DFT results

Within optB88-vdW//r²SCAN+rVV10, the reaction O-H* + HfCp(OMe)3 → O-Hf(C5H5)(OMe)2* + MeOH (HfCp(OMe)3 = (cyclopentadienyl)trimethoxohafnium) at a full inhibitor layer of (dimethylamino)trimethylsilane (bound by SiMe3(NMe2) + H* → SiC3H9* + C2H7N; 2.5 per nm²), less one molecule per cell, on amorphous HfO2 with 6.7 OH per nm² (1.19 nm² cell) (remark: not checked against measurements; one patch of a glass that a learned potential made) is found to have an energy of the transition state with respect to the separated reactants of -0.79 eV, a surface reaction barrier starting from the adsorbed state of 0.86 eV, a ΔE_TS = E_TS(with inhibitor) − E_TS(without inhibitor), best site on each surface of 1.07 eV and a reaction energy from the separated reactants to the separated products of -0.30 eV.